Calculated properties

Task: estimate the r²SCAN+rVV10 result for one Ir adatom on the Cu(110) surface biaxially compressed by 3% (remark: the adatom is metastable, as it's lower once it enters or rearranges the surface; the adatom is partly embedded, or the surface buckles under it).
Answer: distance to the nearest Cu atom (at its lowest site) 2.41 Å, height above the clean surface's outermost atom (at its lowest site) 0.63 Å, Bader charge (at its lowest site) -0.61 e and magnitude of its Hirshfeld spin moment (at its lowest site) 0.00 μB